Simulation summary

[DFT-r2SCAN] amorphous In-Ga-Zn-O (In:Ga:Zn = 2:1:1), O atom (bonded to 1 In and 2 Ga; 2.75 Å from the defect) at interstitial H (charge +1; as a hydroxyl; nearest metals Zn at 2.3 Å, Zn at 2.3 Å, In at 2.6 Å, Ga at 2.8 Å and In at 3.0 Å) (remark: not checked against measurements; a learned potential made the glass; without the cell's charged background, about 0.2 eV higher per unit of positive charge; with the core hole its sign may differ): initial-state O 1s core-level binding energy shift relative to the O average in the defect-free film = -0.13 eV, initial-state contribution to the O 1s binding energy shift, referenced to the same atom with no defect present = 0.03 eV
[DFT-r2SCAN] In-Ga-O in the amorphous phase (In:Ga at. ratio 2:1), O atom (bonded to 2 In and 1 Ga; 3.44 Å from the defect) at interstitial H (charge +1; as a hydroxyl; nearest metals Ga at 2.4 Å, In at 2.4 Å, Ga at 2.6 Å, Ga at 2.6 Å and In at 2.8 Å) (remark: not checked against measurements; a learned potential made the glass; includes a lasting rearrangement of the glass; without the cell's charged background, about 0.2 eV higher per unit of positive charge; with the core hole its sign may differ): initial-state O 1s core-level binding energy shift relative to the O average in the defect-free film = -0.09 eV, initial-state contribution to the O 1s binding energy shift, referenced to the same atom with no defect present = 0.16 eV
[DFT-r2SCAN] non-crystalline InGaZnO4, O atom (bonded to 3 In and 1 Ga; 3.74 Å from the defect) at interstitial H (charge -1; as a hydroxyl; nearest metals Ga at 2.4 Å, Ga at 2.5 Å, Zn at 2.8 Å, Ga at 2.9 Å and Ga at 3.1 Å) (remark: not checked against measurements; a learned potential made the glass; metals trap two of the electrons, and in HSE06 such forms are almost never as stable as charge +1; without the cell's charged background, about 0.2 eV higher per unit of positive charge; with the core hole its sign may differ): initial-state O 1s core-level binding energy shift relative to the O average in the defect-free film = 0.00 eV, initial-state contribution to the O 1s binding energy shift, referenced to the same atom with no defect present = 0.08 eV
[DFT-r2SCAN] amorphous In-Ga-Zn-O (In:Ga:Zn = 1:4:1), O atom (bonded to 1 In, 1 Ga and 2 Zn; 3.96 Å from the defect) at interstitial H (charge +1; as a hydroxyl; nearest metals Ga at 2.5 Å, Zn at 2.5 Å, In at 3.0 Å, Ga at 3.4 Å and In at 3.4 Å) (remark: not checked against measurements; a learned potential made the glass; without the cell's charged background, about 0.2 eV higher per unit of positive charge; with the core hole its sign may differ): initial-state O 1s core-level binding energy shift relative to the O average in the defect-free film = 0.51 eV, initial-state contribution to the O 1s binding energy shift, referenced to the same atom with no defect present = 0.16 eV
[DFT-r2SCAN] amorphous In-Ga-Zn oxide (In:Ga:Zn = 1:2:1), O atom (bonded to 2 Ga and 1 Zn; 2.96 Å from the defect) at an O vacancy holding two H (charge 0; as two H on metals; the missing O was bonded to 1 Ga and 3 Zn; nearest metals Zn at 1.7 Å, Zn at 1.9 Å, Zn at 1.9 Å, Ga at 2.4 Å and In at 3.5 Å) (remark: not checked against measurements; a learned potential made the glass; includes a lasting rearrangement of the glass; with the core hole its sign may differ): initial-state O 1s core-level binding energy shift relative to the O average in the defect-free film = 0.33 eV, initial-state contribution to the O 1s binding energy shift, referenced to the same atom with no defect present = -0.03 eV
[DFT-r2SCAN] In-Ga-O in the amorphous phase (In:Ga at. ratio 1:5), O atom (bonded to 3 Ga; 3.66 Å from the defect) at interstitial H (charge -1; as a hydroxyl; nearest metals Ga at 2.5 Å, In at 2.6 Å, Ga at 2.7 Å, Ga at 3.0 Å and Ga at 3.1 Å) (remark: not checked against measurements; a learned potential made the glass; metals trap two of the electrons, and in HSE06 such forms are almost never as stable as charge +1; without the cell's charged background, about 0.2 eV higher per unit of positive charge; with the core hole its sign may differ): initial-state O 1s core-level binding energy shift relative to the O average in the defect-free film = -0.39 eV, initial-state contribution to the O 1s binding energy shift, referenced to the same atom with no defect present = -0.04 eV
[DFT-r2SCAN] amorphous In-Ga-Zn-O (In:Ga:Zn = 5:1:3), O atom (bonded to 2 In and 2 Zn; 3.35 Å from the defect) at an O vacancy holding one H (charge +1; as H on metal; the missing O was bonded to 2 In and 1 Zn; nearest metals In at 2.1 Å, In at 2.1 Å, Zn at 2.2 Å, In at 3.2 Å and Zn at 3.2 Å) (remark: not checked against measurements; a learned potential made the glass; without the cell's charged background, about 0.2 eV higher per unit of positive charge; with the core hole its sign may differ): initial-state O 1s core-level binding energy shift relative to the O average in the defect-free film = 0.26 eV, initial-state contribution to the O 1s binding energy shift, referenced to the same atom with no defect present = 0.07 eV
[DFT-r2SCAN] amorphous In-Ga-Zn oxide (In:Ga:Zn = 1:1:4), O atom (bonded to 4 Zn; 3.36 Å from the defect) at an O vacancy holding two H (charge 0; as two H on metals; the missing O was bonded to 4 Zn; nearest metals Zn at 1.9 Å, Zn at 2.0 Å, Zn at 2.1 Å, Zn at 2.1 Å and Zn at 3.7 Å) (remark: not checked against measurements; a learned potential made the glass; includes a lasting rearrangement of the glass; with the core hole its sign may differ): initial-state O 1s core-level binding energy shift relative to the O average in the defect-free film = 0.06 eV, initial-state contribution to the O 1s binding energy shift, referenced to the same atom with no defect present = 0.14 eV